First-principles data

anisotropic Eliashberg theory in r²SCAN predicts that Cu7Ag (Pmmm) has an anisotropic Migdal–Eliashberg critical temperature Tc (r²SCAN, SOC-corrected where applicable) of 0.0 K.